Calculated properties

At the r²SCAN+D3(BJ)-ATM level, neutral Au_Ag (next to 9 Ag and 3 Au) in InAg₂Au₂ (R3m) (35-atom cell, from the pure elements) shows a formation energy of -0.11 eV.

According to r²SCAN, neutral V_Sr in YSr₄Se₅ (I4/m) (30-atom cell, from the pure elements) has a formation energy of 1.79 eV.

At the GGA-PBEsol level, neutral V_W (site 2 of 2) in W₂ZrO₈ (Pmn2₁) (44-atom cell, from the pure elements) shows a formation energy of 12.95 eV.

According to HSE, neutral V_In (site 3 of 3) in In₆Co (P4/mmm) (28-atom cell, In-rich) (remark: doubtful: it includes the strain energy of another functional's geometry) has a formation energy of 0.09 eV.

At the HSE level, neutral Arᵢ in AuAsTe (P1̄) (30-atom cell, from the pure elements) (remark: doubtful: it includes the strain energy of another functional's geometry) shows a formation energy of 3.23 eV.

According to PET-OMAD-S (machine-learned potential), neutral V_Zn in SnZnTi₆ (Pm3̄) (32-atom cell, from the pure elements) has a formation energy of 2.99 eV.

According to LDA, neutral Ga_Sb (next to 1 Ga and 3 In) in Ga₂In₄As₃Sb₃ (P1) (36-atom cell, from the pure elements) (remark: doubtful: it includes the strain energy of another functional's geometry) has a formation energy of 1.21 eV.

According to GGA-PBEsol, neutral Co_V in Ga₂Co₄MnV (R3̄m) (32-atom cell, from the pure elements) has a formation energy of 1.12 eV.

According to r²SCAN, neutral V_Rh in RhSrGe₂Si (I4mm) (45-atom cell, from the pure elements) has a formation energy of 2.51 eV.

According to r²SCAN, neutral V_Ag (site 2 of 2) in AgSAsO (P2₁) (32-atom cell, from the pure elements) has a formation energy of 0.91 eV.

At the GGA-PBEsol level, neutral Cd_Zn (site 5 of 5) in Zn₅Cd₃Te₈ (R3m) (48-atom cell, from the pure elements) shows a formation energy of 0.01 eV.

According to r²SCAN+SOC, neutral Sr_Ca in AuCaSrSi₃ (Fmmm) (24-atom cell, from the pure elements) has a formation energy of -0.01 eV.

According to PET-OMat-S (machine-learned potential), neutral V_B (site 2 of 5) in AlGa₂B₅N₈ (Pm) (32-atom cell, from the pure elements) has a formation energy of 6.01 eV.

At the PET-OMat-S (machine-learned potential) level, neutral V_Sr (4-fold site) in Cu₃Sr₅ (Fmmm) (32-atom cell, Cu-rich) shows a formation energy of 0.19 eV.

At the r²SCAN level, neutral Ta_V in NiV₃Ta₂ (R3̄m) (24-atom cell, from the pure elements) shows a formation energy of 0.56 eV.

According to r²SCAN, neutral La_Au (4-fold site) in Zn₄Au₃RhLa₂ (P4̄m2) (30-atom cell, from the pure elements) has a formation energy of 1.36 eV.

At the optB86b-vdW level, a neutral N vacancy (site 4 of 5) in Ga3Al3N5P (Pm) (24-atom cell, from the pure elements) (remark: doubtful: it includes the strain energy of another functional's geometry) shows a formation energy of 3.23 eV.

At the GGA-PBEsol level, neutral V_Sb (site 4 of 4) in Ga₃In₅As₄Sb₄ (P1) (32-atom cell, from the pure elements) shows a formation energy of 1.80 eV.

According to r²SCAN+SOC, neutral In_Zr (13-fold site) in In₂PdPt₂Zr₃Mg (Cm) (27-atom cell, from the pure elements) (remark: doubtful: it includes the strain energy of another functional's geometry) has a formation energy of 1.35 eV.

At the r²SCAN level, neutral Zn_Pt (3-fold site) in Zn₄Pt₄Sr₃ (Immm) (33-atom cell, from the pure elements) shows a formation energy of 1.07 eV.

According to HSE, neutral V_Co (4-fold site) in Co₉B₂Si₄ (I4̄2m) (30-atom cell, from the pure elements) (remark: doubtful: it includes the strain energy of another functional's geometry) has a formation energy of 1.67 eV.

According to PET-OMat-S (machine-learned potential), neutral V_S in PtTiSTe₃ (P3m1) (24-atom cell, from the pure elements) (remark: doubtful: it includes the strain energy of another functional's geometry) has a formation energy of 2.44 eV.

According to r²SCAN, neutral Cᵢ in Ga₂Nb₅Sb (I4/mcm) (32-atom cell, from the pure elements) has a formation energy of 0.31 eV.

According to LDA, a neutral S vacancy (site 1 of 3) in Cd3Hg3S5Te (Cm) (36-atom cell, from the pure elements) (remark: doubtful: it includes the strain energy of another functional's geometry) has a formation energy of 2.00 eV.

According to r²SCAN+D3(BJ)-ATM, neutral In_Ti (11-fold site) in Ga₂InTi₅ (I4/mcm) (32-atom cell, from the pure elements) has a formation energy of 0.46 eV.

At the rMS-RPBEl level, neutral Rh_Al in Al₃RhCa₂ (R3̄m) (24-atom cell, from the pure elements) (remark: doubtful: it includes the strain energy of another functional's geometry) shows a formation energy of -0.63 eV.

According to r²SCAN, neutral Geᵢ in KGeCl₃ (P1̄) (30-atom cell, from the pure elements) has a formation energy of 2.28 eV.

At the GGA-PBEsol level, neutral Pt_Al in AlPd₂Pt (Fmmm) (32-atom cell, from the pure elements) shows a formation energy of 3.31 eV.

At the r²SCAN level, neutral V_Ge (site 6 of 7) in Ge₁₁Si (R3) (48-atom cell, Si-rich) shows a formation energy of 2.86 eV.

According to GGA-PBEsol, neutral Hᵢ in AuCo₂Te₄ (I4₁/amd) (28-atom cell, from the pure elements) has a formation energy of 0.58 eV.

At the r²SCAN level, a neutral Hg vacancy in HgMnF6 (R-3) (32-atom cell, from the pure elements) shows a formation energy of 6.03 eV.

According to MS-PBEl, neutral Mo_Ga in GaMnMoC (P6₃mc) (32-atom cell, from the pure elements) (remark: doubtful: it includes the strain energy of another functional's geometry) has a formation energy of 2.10 eV.